crystal, method, remark, Co-Cl distance in the transition state (breaking bond) [Å], Cl-Si distance in the transition state (forming bond) [Å], magnitude of the transition state's imaginary frequency (rigid slab) [cm-1], net Bader charge on the adsorbate in the transition state [e], zero-point correction to the forward barrier [eV]
Langmuir–Hinshelwood step CoCl₂* + Si(CH₃)₃* → CoCl* + SiCl(CH₃)₃* on Co(0001), rev-vdW-DF2, "the saddle is only one stage's, and another may be higher; DFT didn't follow the whole path", 2.22, 2.67, 129, -0.29, 0.00